DFT results

| Compound | Space group | Case | Method | Remark | Result |
|---|---|---|---|---|---|
| C1 W1 | P-6m2 | solute Hf atoms, Δμ_i ≤ 0 and vacancy E_f ≥ 0 as the only bounds on the rich limits, no limits from other compounds | PBEsol on r2SCAN geometries | the same calculation in r2SCAN missed its lab check; may not be converged with the cell's size; this route is in doubt | W-rich equilibrium activation enthalpy of diffusion via V_W, with its most stable site as the zero of energy 10.20 eV; equilibrium activation energy Q for diffusion via W vacancies in the C-rich limit, measured from its lowest-energy site 9.71 eV |
| Co1 Si2 | Fm-3m | solute Ir atoms, Δμ_i ≤ 0 and vacancy E_f ≥ 0 as the only bounds on the rich limits, no limits from other compounds | PBEsol on r2SCAN geometries | not checked against measurements | equilibrium activation energy for diffusion by the interstitial mechanism, relative to its most stable site (Co-rich limit) 2.99 eV; equilibrium activation energy for diffusion by the interstitial mechanism, relative to its most stable site (Si-rich limit) 3.76 eV |
| a-InGaO (In:Ga = 1:5) | - | O atom (neighbours Ga at 1.82 Å (which has 4 O), Ga at 1.89 Å (4 O), Ga at 2.12 Å (5 O); 2.59 Å from the defect) at an O vacancy (charge 0; the missing O was bonded to 3 Ga; nearest metals Ga at 1.4 Å, Ga at 1.7 Å, Ga at 2.1 Å, Ga at 3.1 Å and Ga at 3.6 Å) | LAK on r2SCAN geometries | such values missed their lab check; a learned potential made the glass | ¹⁷O C_Q 4.98 MHz; EFG tensor asymmetry 0.66 |
| HfSiO4 in non-crystalline form | - | reaction Si-O + HBr → Si-Br + H-O of one molecule with one Si-O bond, for cleavage of one 1.6 Å bond chosen for its low transition- and final-state energies, with attack on Si bound to 4 O and the leaving O bridging 2 Si at 130° | r2SCAN+rVV10 | barely checked against measurements; a learned potential made the glass; other bonds change too; probably about 0.2 eV too low, to judge by coupled cluster on molecules; the search is unsure in glasses with a metal; the highest of 2 saddles; includes the molecule's move from another atom, where it may react more easily; the attacked bond doesn't fully break; a higher saddle may lie on the way | activation energy E_a from the lowest-energy pre-reaction state at the bond 0.20 eV |
| GaAlAs2 (P-4m2) doped with zinc to 3.4×10²⁰ cm⁻³ (3.12% of the aluminum sites) | - | ordered alloy phase, periodic dopants in the neutral charge state, undoped r2SCAN lattice vectors, spin-orbit effects omitted | r²SCAN | not checked against measurements | energy of the zone-centre electron valley measured from the conduction-band edge, without doping 0.074 eV; Δ(E_Γ − E_c) of the Γ conduction valley on doping -0.003 eV; energy of the electron valley a fraction 0.94 from Γ toward M, referenced to the CBM, undoped host 0.304 eV; change on doping in the energy of the conduction valley at 0.94 of the way from Γ to M relative to the band edge 0.009 eV |
| sinoite (Si2N2O) | - | Co_Si center, charge -1, spin 2, about C1 symmetry, nucleus: Si with 1 O at 1.59 Å and 3 N at 1.73 to 1.74 Å, 3.16 Å from the atom with the most spin | HSE | the isotropic part lacks core polarization | A_iso(²⁹Si) -5.54 MHz; anisotropic HF interaction constant b for ²⁹Si (defined by A∥ = a + 2b) -0.90 MHz |
| gas-phase protolysis Ti(CH3)2Cp2 + CH3OH → Ti(CH3O)(CH3)2Cp + CpH | - | - | ωB97M-V//ωB97X-D3(BJ) | this method missed its lab check on activation energies; part of the path wasn't followed, so the barrier may be higher | activation enthalpy ΔH‡ at 298 K for the singlet pathway from isolated reactants 80.4 kJ/mol |
| O3 W1 | P21/c | Pd_i center | r²SCAN | the spin is unsure; a lower state may be missing | number of unpaired spins in charge state +4 0.0; number of unpaired spins in charge state +3 1; number of unpaired spins in charge state +2 0.0; number of unpaired spins in charge state +1 1; number of unpaired spins in charge state 0 0.0; Pd site-projected magnetic moment inside the PAW augmentation sphere, defect charge +3 0.60 μ_B |
| ordered Hf0.5Zr0.5O2 | Pc | Ta_Hf-N_O associate, polar orthorhombic phase, Hf and Zr in alternate (001) planes, charge -2, on the O site with 2 Hf at 2.13 to 2.25 Å and 2 Zr at 2.13 to 2.26 Å, atom: Ta with 1 N at 1.98 Å and 5 O at 2.06 to 2.23 Å, part of the defect | r2SCAN ΔSCF | such values missed their lab check, which had only other elements; the frozen core may make Ta's shifts 10 to 20% too large | Ta 4f binding energy minus that of tantalum substituting for hafnium in charge state +1 -3.01 eV; initial-state contribution to the Ta 4f core-level shift relative to substitutional Ta on the Hf site in charge state +1 -2.40 eV; final-state relaxation contribution to the Ta 4f BE shift (reference: Ta on the Hf sublattice at charge +1) -0.61 eV |
| amorphous indium gallium zinc oxide with an atomic ratio of In:Ga:Zn = 1:3:2 | - | Ga atom (bonded to 4 O; 3.47 Å from the defect) at an O vacancy holding one H (charge -1; as H on metal; the missing O was bonded to 2 Ga and 1 Zn; nearest metals Ga at 1.5 Å, Ga at 1.6 Å, Zn at 2.0 Å, Ga at 3.5 Å and Zn at 3.5 Å) | LAK on r2SCAN geometries | such values missed their lab check; a learned potential made the glass; metals trap two of the electrons, and in HSE06 such forms are almost never as stable as charge +1 | ⁷¹Ga NMR quadrupolar coupling parameter C_Q 16.7 MHz |
| WSSe/WSSe bilayer whose lower layer has its Se side up and upper layer its Se side down (S-W-Se then Se-W-S from the bottom), sliding from AbA BcB to AbA CaC | - | under a normal load of 2 GPa, stacking sequence read from the bottom, uppercase = anion | HSE06-D3(BJ) on r2SCAN+rVV10 geometries | not checked against measurements | Δ(V_vac,top − V_vac,bottom) 111.3 mV; switchable vertical polarization in 2D (half the absolute difference in areal dipole density between the two states) 0.493 pC/m |
| Ge(111) with 100% of its topmost atoms present as Ge–H (one H each) | - | band of the Mo-Cl stretch of Cl bonded to Mo (mixed with the skeletal bend at Mo bonded to Cl, Ge and two O; one mode per cell) at the reacting site after the step Ge-H* + MoO2Cl2 → Ge-MoO2Cl* + HCl, in-plane cell area of 1.2 nm² | r2SCAN+rVV10 | the product may have lower forms | harmonic wavenumber 437 cm⁻¹; harmonic wavenumber with deuterium substituted for hydrogen 437 cm⁻¹ |
| lone boron adatom on a hexagonal BN monolayer | - | - | GGA-PBEsol | the same calculation in r2SCAN+rVV10 missed its lab check on barriers | adatom migration barrier for hopping in the most favourable direction 0.295 eV |
| MgZnSe2 | P-4m2 | Sb on Zn's site, an ordered alloy | HSE | - | minimum stable charge state -1 e |
| reaction Ru(Me-amd)2(CO)2* → Ru(Me-amd)(CO)2* + Me-amd* on Ru(0001) precovered with 5.0 CH3 per nm² | - | 1.59 nm² cell, Me-amd: N,N'-dimethylacetamidinate | optB88-vdW//rev-vdW-DF2 | the same calculation in rev-vdW-DF2 missed its lab check on clean surfaces' barriers; any barrier to entering the layer is left out; DFT didn't follow the whole path | transition-state level on the energy profile, with the gas-phase reactant as zero -1.92 eV |
| interstitial Ti in amorphous Al3O3N | - | averaged over the lowest-energy site in each cell | DD-PBE0 on r2SCAN geometries | not checked against measurements; a learned potential made the glass | E(+4/+3) - E_VBM 2.77 eV; E(+3/+2) - E_VBM 3.30 eV; E(+2/+1) - E_VBM 4.12 eV; E(+1/0) - E_VBM 4.43 eV |
| beta-Ga2O3 | C2/m | Cl_O-Be_Ga associate, charge +1, spin 1/2, on the Ga site with 4 O at a mean 1.84 Å and the O site with 3 Ga at a mean 1.91 Å, about C1 symmetry, nucleus: Ga with 4 O at 1.81 to 1.89 Å, 3.16 Å from the atom with the most spin | HSE | the isotropic part lacks core polarization | principal value of A(⁶⁹Ga) closest to zero -32.9 MHz; gallium-69 hyperfine parameter along the principal axis of second-strongest coupling -34.3 MHz; largest-magnitude principal value of the ⁶⁹Ga hyperfine tensor -35.0 MHz |
| dissociation of adsorbed (CH3)3CNH2 into adsorbed (CH3)3CNH and H on C6H6-precovered Mo(110) (1.7 C6H6 per nm²) | - | in-plane cell area 1.75 nm² | optB88-vdW//rev-vdW-DF2 | the same calculation in rev-vdW-DF2 missed its lab check on clean surfaces' barriers; the clean surface's cell may differ in width | transition-state destabilisation relative to the clean surface, both energies referenced to the gas (positive = less stable) 0.19 eV |
| tetragonal SrTiO3 | I4/mcm | Rh_Ti center, charge 0, spin 1/2, about C1 symmetry, nucleus: Ti with 6 O at 1.87 to 2.04 Å, 3.95 Å from the atom with the most spin | DD-PBE0 on HSE06 geometries | hardly checked against measurements for such a metal; some of the distortion may be the host's own | isotropic hyperfine parameter a for ⁴⁷Ti 0.68 MHz; dipolar hyperfine constant T for ⁴⁷Ti (A∥ = a_iso + 2T) 0.01 MHz |
| RuAl/Hf0.5Zr0.5O2/RuAl capacitor (polar Pca2_1 (001) film, (110) electrodes, short-circuited) | - | 8 cation planes thick, ordered alloy, CsCl-type RuAl strained to the film, abrupt single-domain model, polarization referenced to cubic fluorite, 1/2 F added per outermost cation at the top interface, P pointing toward the top interface | PBEsol on r2SCAN+rVV10 geometries | not checked against measurements | internal electric field along the film normal (positive along the polarization) 2.4 MV/cm |
| ceria (CeO2) | - | Ir_Ce center, chemical potentials referenced to the elemental phases | r2SCAN with HSE06 band edges | not checked against measurements | E_form (E_F at midgap) 10.90 eV; thermodynamically stable charge state at E_F = E_VBM + E_g/2 1 e |
| 2H-MoS2 (P63/mmc) with Tc on 4.17% of the Mo sites (7.7×10²⁰ cm⁻³) | - | bulk layered crystal, periodic array of neutral dopants, at the undoped r2SCAN+rVV10 lattice, site symmetry mm2, no spin-orbit coupling | LAK on r2SCAN+rVV10 geometries | not checked against measurements; another form is close in energy, and other methods may prefer it | K electron valley energy relative to the conduction band bottom in the undoped host 0.040 eV |
| 4H-SiC | - | V_C-Sc_Si associate, hexagonal C site plus cubic (k) Si site, M(q = +1) = 0 μ_B, M(q = 0) = 1 μ_B | r²SCAN | such barriers missed their lab check, and real ones can be far lower | E_b (Marcus), electron capture, q = +1 0.60 eV; classical barrier for hole capture at charge state 0 (configuration-coordinate diagram) 0.29 eV; Marcus barrier for hole capture in charge state 0 0.28 eV |
| TaCl adsorbed on silicon-terminated TaSi2(10-12) after deposition of 15.7 at./nm² of silicon | - | in-plane cell area 1.53 nm² | RPBE//rev-vdW-DF2 | the same calculation in rev-vdW-DF2 missed its lab check on clean surfaces; an adsorbed state may be short-lived; the layer has a lower arrangement that the search missed; the layer is metastable | E_f [reference phases: Ta(s), HCl(g), H2(g)] -1.98 eV |